At the HSE06 level, Ag substituting for Mg (site 1 of 2) in beta-MgMoO4 (C2/m) (1 in 4) (remark: doubtful: it includes the strain energy of another functional's geometry) shows an energy of substitution of 6.89 eV.